Simulation summary

Rh(CO)2(ads) on I-precovered Rh(111) with an I areal density of 2.5 × 10^14 cm⁻², 1.57 nm² cell by r2SCAN+rVV10//rev-vdW-DF2 (remark: the same calculation in rev-vdW-DF2 missed its lab check on clean surfaces; a ligand is bound by another atom than usual; the slab's lower magnetic state isn't used) → formation energy w.r.t. Rh(s) + CH4(g) + H2O(g) + H2(g) 2.74 eV
H/RuAl(100) (adatom, Al-terminated surface, preadsorbed I at 5.6 nm⁻²), 1.07 nm² cell by rev-vdW-DF2 (remark: this method missed its lab check on clean surfaces) → E_f [reference species: H2(g)] -0.21 eV, weakening of adsorption relative to the clean surface (positive if weaker) -0.01 eV
single H₂O (molecular or dissociated into 2 OH) in a-GaZnO (Ga:Zn = 1:2), at a site beside a void where it rests at charge 0 as two hydroxyls, with O bonded to Ga at 1.92 Å, Zn at 2.00 Å, Zn at 2.19 Å, and O bonded to Ga at 1.86 Å, Zn at 1.95 Å, Fermi level at the conduction band minimum, against water vapour by DD-PBE0 (remark: a learned potential made the glass; not checked against measurements, and a related check on crystals missed; without dispersion; one site in one model) → formation energy of the defect in the 0 charge state -1.11 eV
SiH3 on MnP-type RhSi(011) (axes b < a < c), Si termination, precovered with 8.8 Cl per nm², 1.58 nm² cell by RPBE//rev-vdW-DF2 (remark: the same calculation in rev-vdW-DF2 missed its lab check on clean surfaces) → formation energy with SiH4(g) and H2(g) as reference states 0.11 eV